* GaAl3AsSb3 (R3m), -3% uniaxial strain along [1-100]: HSE theoretical minimum direct band gap 0.771 eV
* orthorhombic Al2 Ir3 Mn3 Ta3 Tl1 (Imm2), (001)-plane biaxial strain: -0.75%: PET-OMat-S (machine-learned potential) E(ε) − E(0) 1.932 meV/atom, mean in-plane stress σ∥ (positive = tensile) -2.727 GPa
* Li2ClBr (P-4m2), at 2 GPa: LDA average high-frequency dielectric constant 2.803, polarization-averaged long-wavelength refractive index 1.674, signed birefringence (nε − nω) -0.002
* orthorhombic intermetallic AgAl5 (Pmmm): EAM (force field) (remark: without LO-TO splitting) ω_max(Γ) 281 1/cm
* tetragonal strontium tin nitride SrSnN2 (I-42d): HSE volume per atom 17.0 Å³/atom
* NiAl2 (Immm): PBEsol+DMFT long-time d-shell moment in the paramagnet (maximum over sites) 0.035 μ_B, max. d-shell μ_inst 0.943 μ_B, m*/m_band 1.091
* tetragonal cadmium copper indium sulfide Cd2CuInS4 (I-42m): r²SCAN theoretical minimum direct band gap 0.602 eV
* TaRu3Al2 (Cmmm): LDA (remark: doubtful: it includes the strain energy of another functional's geometry) formation energy -0.67 eV atom⁻¹